Compound, Case, Theory, Remark, Result
deprotonation of [Sn(C2H3N3)(H2O)3]²⁺ in water to give [Sn(C2H3N3)(OH)(H2O)2]⁺ and H⁺, "ligand, in any protonation state: 1,2,4-triazole", PBE0-D3(BJ)/SMD//B3LYP-D4 with no outer waters and a literature proton hydration energy, the same calculation in ωB97M-V/SMD missed its lab check; the method's mean absolute error on like measurements is 4.1 log units, acid dissociation exponent at 25 °C 1.4
solution-phase ionization [WO2(C4H4O6)(OH)]⁻ + H2O ⇄ [WO2(C4H3O6)(OH)(H2O)]²⁻ + H⁺ (solvent: water), "ligand, in any protonation state: L-tartrate", r²SCAN-D4/SMD//B3LYP-D4 with 12 explicit outer waters, the same calculation in ωB97M-V/SMD missed its lab check; the method's mean absolute error on like measurements is 2.6 log units, acid dissociation exponent at 25 °C 3.3
the aqueous equilibrium [Ru(C6H5N3)(H2O)5]²⁺ ⇌ [Ru(C6H4N3)(H2O)5]⁺ + H⁺, "ligand, in any protonation state: benzotriazole", ωB97M-V/SMD//B3LYP-D4 with 12 explicit outer waters, this method missed its lab check; the method's mean absolute error on like measurements is 1.6 log units, acid dissociation exponent at 25 °C 4.5; ΔrG⦵(25 °C) 25.7 kJ mol⁻¹
[Si(C6H4O2)(OH)3]⁻ = [SiO(C6H4O2)(OH)2]²⁻ + H⁺ (aqueous), "ligand, in any protonation state: catecholate", r²SCAN-D4/SMD//B3LYP-D4 with no outer waters and a literature proton hydration energy, the same calculation in ωB97M-V/SMD missed its lab check; the method's mean absolute error on like measurements is 4.0 log units, acid dissociation exponent at 25 °C 20.7
reaction [Au(NH3)2(H2O)2]³⁺ ⇌ [Au(NH3)2(OH)(H2O)]²⁺ + H⁺ in aqueous solution, -, DLPNO-CCSD(T)/CBS//B3LYP-D4 plus ωB97M-V/SMD solvation with no outer waters and a literature proton hydration energy, the same calculation in ωB97M-V/SMD missed its lab check; the method's mean absolute error on like measurements is 4.4 log units, acid dissociation exponent at 25 °C -12.6
aqueous acid–base equilibrium [CrO2(OH)2] ⇌ H⁺ + [CrO3(OH)]⁻, -, ωB97M-V/C-PCM//B3LYP-D4 with no outer waters and a literature proton hydration energy, the same calculation in ωB97M-V/SMD missed its lab check, acid dissociation exponent at 25 °C -4.2
solution-phase equilibrium [Zn(H3SiO4)(H2O)5]⁺ ⇄ [Zn(H3SiO4)(OH)(H2O)4] + H⁺ (solvent: water), "ligand, in any protonation state: silicate", ωB97M-V/SMD//B3LYP-D4 with 12 explicit outer waters plus a DLPNO-CCSD(T) correction found without them, the same calculation in ωB97M-V/SMD missed its lab check; the method's mean absolute error on like measurements is 1.9 log units, acid dissociation exponent at 25 °C 8.9
H⁺ release from aqueous [Zn(NO3)(H2O)5]⁺ with elimination of H2O to form dissolved [Zn(NO3)(OH)(H2O)3], "ligand, in any protonation state: nitrate", r²SCAN-D4/SMD//B3LYP-D4 with 12 explicit outer waters, the same calculation in ωB97M-V/SMD missed its lab check; the method's mean absolute error on like measurements is 2.6 log units, acid dissociation exponent at 25 °C 5.2
deprotonation of [Ga(C5H7O2)(H2O)4]²⁺ in water to give [Ga(C5H7O2)(OH)(H2O)3]⁺ and H⁺, "ligand, in any protonation state: acetylacetonate", DLPNO-CCSD(T)/CBS//B3LYP-D4 plus ωB97M-V/SMD solvation with no outer waters and a literature proton hydration energy, the same calculation in ωB97M-V/SMD missed its lab check; the method's mean absolute error on like measurements is 4.4 log units, acid dissociation exponent at 25 °C -0.5
aqueous acid–base equilibrium [NbOF(OH)2(H2O)2] ⇌ H⁺ + [NbOF(OH)3(H2O)]⁻, -, PBE0-D3(BJ)/SMD//B3LYP-D4 with no outer waters and a literature proton hydration energy, the same calculation in ωB97M-V/SMD missed its lab check; the method's mean absolute error on like measurements is 4.1 log units, acid dissociation exponent at 25 °C 6.8
solution-phase equilibrium [In(SO4)(H2O)5]⁺ ⇄ [In(SO4)(OH)(H2O)4] + H⁺ (solvent: water), "ligand, in any protonation state: sulfate", ωB97M-V/SMD//B3LYP-D4 with 12 explicit outer waters, this method missed its lab check; the method's mean absolute error on like measurements is 1.6 log units, acid dissociation exponent at 25 °C 5.6; ΔrG⦵(25 °C) 32.1 kJ mol⁻¹
the aqueous equilibrium [TiO(C2H2O4)(H2O)4]²⁺ ⇌ [Ti(C2O4)(OH)(H2O)3]⁺ + H2O + H⁺, "ligand, in any protonation state: oxalate", ωB97M-V/C-PCM//B3LYP-D4 with no outer waters and a literature proton hydration energy, the same calculation in ωB97M-V/SMD missed its lab check, acid dissociation exponent at 25 °C -15.1
ionization of aqueous C2H5NO2 to C2H4NO2⁻ and H⁺, "ligand, in any protonation state: glycinate", ωB97M-V/SMD//B3LYP-D4 with 12 explicit outer waters plus a DLPNO-CCSD(T) correction found without them, the method's mean absolute error on like measurements is 1.0 log units, acid dissociation exponent at 25 °C 9.3
deprotonation of [Cu(C2H8N2)(H2O)3]²⁺ in water to give [Cu(C2H8N2)(OH)(H2O)2]⁺ and H⁺, "ligand, in any protonation state: ethylenediamine", r²SCAN-D4/SMD//B3LYP-D4 with no outer waters and a literature proton hydration energy, the same calculation in ωB97M-V/SMD missed its lab check; the method's mean absolute error on like measurements is 4.0 log units, acid dissociation exponent at 25 °C 6.6
aqueous acid–base equilibrium [HfCl3(OH)(H2O)2] ⇌ H⁺ + [HfCl3(OH)2(H2O)]⁻, -, PBE0-D3(BJ)/SMD//B3LYP-D4 with 12 explicit outer waters, the same calculation in ωB97M-V/SMD missed its lab check; the method's mean absolute error on like measurements is 2.2 log units, acid dissociation exponent at 25 °C 2.5
reaction [MnCl2(H2O)4] ⇌ [MnCl2(OH)(H2O)]⁻ + 2 H2O + H⁺ in aqueous solution, -, r²SCAN-D4/SMD//B3LYP-D4 with no outer waters and a literature proton hydration energy, the same calculation in ωB97M-V/SMD missed its lab check; the method's mean absolute error on like measurements is 4.0 log units, acid dissociation exponent at 25 °C 10.0
aqueous-phase reaction Sb(OH)3 + H2O → Sb(OH)4⁻ + H⁺, -, LC-ωPBE-D3(BJ)/SMD//B3LYP-D4 with no outer waters and a literature proton hydration energy, the same calculation in ωB97M-V/SMD missed its lab check; the method's mean absolute error on like measurements is 4.1 log units, acid dissociation exponent at 25 °C 18.4
aqueous equilibrium C10H14N2O8²⁻ ⇌ C10H13N2O8³⁻ + H⁺, "ligand, in any protonation state: ethylenediaminetetraacetate", r²SCAN-D4/SMD//B3LYP-D4 with no outer waters and a literature proton hydration energy, the same calculation in ωB97M-V/SMD missed its lab check; the method's mean absolute error on like measurements is 3.4 log units, acid dissociation exponent at 25 °C 13.7
solution-phase equilibrium [Pd(NO3)(H2O)3]⁺ ⇄ [Pd(NO3)(OH)(H2O)2] + H⁺ (solvent: water), "ligand, in any protonation state: nitrate", ωB97M-V/SMD//B3LYP-D4 with no outer waters and a literature proton hydration energy, this method missed its lab check; the method's mean absolute error on like measurements is 4.1 log units, acid dissociation exponent at 25 °C 0.1; ΔrG⦵(25 °C) 0.4 kJ mol⁻¹
the aqueous equilibrium [Co(C3H4N2)(H2O)5]²⁺ ⇌ [Co(C3H4N2)(OH)(H2O)4]⁺ + H⁺, "ligand, in any protonation state: pyrazole", ωB97M-V/C-PCM//B3LYP-D4 with no outer waters and a literature proton hydration energy, the same calculation in ωB97M-V/SMD missed its lab check, acid dissociation exponent at 25 °C 6.1
loss of H⁺ and H2O from [Ga(C4H5O6)(H2O)5]²⁺ to give [Ga(C4H4O6)(H2O)4]⁺ in aqueous solution, "ligand, in any protonation state: L-tartrate", PBE0-D3(BJ)/SMD//B3LYP-D4 with no outer waters and a literature proton hydration energy, the same calculation in ωB97M-V/SMD missed its lab check; the method's mean absolute error on like measurements is 4.1 log units, acid dissociation exponent at 25 °C -4.1
the aqueous equilibrium [Si(OH)4] ⇌ [SiO(OH)3]⁻ + H⁺, -, ωB97M-V/SMD//B3LYP-D4 with no outer waters and a literature proton hydration energy, this method missed its lab check; the method's mean absolute error on like measurements is 4.1 log units, acid dissociation exponent at 25 °C 12.0; ΔrG⦵(25 °C) 68.7 kJ mol⁻¹
solution-phase equilibrium [PtCl(H2O)3]⁺ ⇄ [PtCl(OH)(H2O)2] + H⁺ (solvent: water), -, ωB97M-V/SMD//B3LYP-D4 with 12 explicit outer waters, this method missed its lab check; the method's mean absolute error on like measurements is 1.6 log units, acid dissociation exponent at 25 °C 6.1; ΔrG⦵(25 °C) 34.7 kJ mol⁻¹
aqueous acid–base equilibrium [NbOF3(H2O)2] ⇌ H⁺ + [NbOF3(OH)(H2O)]⁻, -, PBE0-D3(BJ)/SMD//B3LYP-D4 with 12 explicit outer waters, the same calculation in ωB97M-V/SMD missed its lab check; the method's mean absolute error on like measurements is 2.2 log units, acid dissociation exponent at 25 °C 1.8
the aqueous equilibrium [Al(H3SiO4)(H2O)5]²⁺ ⇌ [Al(H3SiO4)(OH)(H2O)4]⁺ + H⁺, "ligand, in any protonation state: silicate", PBE0-D3(BJ)/SMD//B3LYP-D4 with no outer waters and a literature proton hydration energy, the same calculation in ωB97M-V/SMD missed its lab check; the method's mean absolute error on like measurements is 4.1 log units, acid dissociation exponent at 25 °C 1.9
aqueous acid–base equilibrium [In(C6H5O7)(H2O)3] ⇌ H⁺ + [In(C6H5O7)(OH)(H2O)2]⁻, "ligand, in any protonation state: citrate", ωB97M-V/C-PCM//B3LYP-D4 with no outer waters and a literature proton hydration energy, the same calculation in ωB97M-V/SMD missed its lab check, acid dissociation exponent at 25 °C 1.6
reaction [VOF2(OH)(H2O)2] ⇌ [VO2F2]⁻ + 2 H2O + H⁺ in aqueous solution, -, DLPNO-CCSD(T)/CBS//B3LYP-D4 plus ωB97M-V/SMD solvation with no outer waters and a literature proton hydration energy, the same calculation in ωB97M-V/SMD missed its lab check; the method's mean absolute error on like measurements is 4.4 log units; a large T1 diagnostic, acid dissociation exponent at 25 °C -6.1
the aqueous equilibrium [PtCl(OH)3(H2O)2] ⇌ [PtCl(OH)4(H2O)]⁻ + H⁺, -, PBE0-D3(BJ)/SMD//B3LYP-D4 with 12 explicit outer waters, the same calculation in ωB97M-V/SMD missed its lab check; the method's mean absolute error on like measurements is 2.2 log units, acid dissociation exponent at 25 °C 5.7
deprotonation of [Al(C5H7O2)(H2O)4]²⁺ in water to give [Al(C5H7O2)(OH)(H2O)3]⁺ and H⁺, "ligand, in any protonation state: acetylacetonate", ωB97M-V/SMD//B3LYP-D4 with 12 explicit outer waters, this method missed its lab check; the method's mean absolute error on like measurements is 1.6 log units, acid dissociation exponent at 25 °C 7.7; ΔrG⦵(25 °C) 43.7 kJ mol⁻¹
the aqueous equilibrium [Ga(C3H3O4)(H2O)5]²⁺ ⇌ [Ga(C3H2O4)(H2O)4]⁺ + H2O + H⁺, "ligand, in any protonation state: malonate", r²SCAN-D4/SMD//B3LYP-D4 with no outer waters and a literature proton hydration energy, the same calculation in ωB97M-V/SMD missed its lab check; the method's mean absolute error on like measurements is 4.0 log units, acid dissociation exponent at 25 °C -3.3
aqueous equilibrium [NbO(O2)2(H2O)2]⁻ ⇌ [NbO(O2)2(OH)]²⁻ + H2O + H⁺, "ligand, in any protonation state: peroxide", PBE0-D3(BJ)/SMD//B3LYP-D4 with no outer waters and a literature proton hydration energy, the same calculation in ωB97M-V/SMD missed its lab check; the method's mean absolute error on like measurements is 4.1 log units, acid dissociation exponent at 25 °C 5.5
reaction [Ir(H2O)6]³⁺ ⇌ [Ir(OH)(H2O)5]²⁺ + H⁺ in aqueous solution, -, r²SCAN-D4/SMD//B3LYP-D4 with 12 explicit outer waters, the same calculation in ωB97M-V/SMD missed its lab check; the method's mean absolute error on like measurements is 2.6 log units, acid dissociation exponent at 25 °C 0.5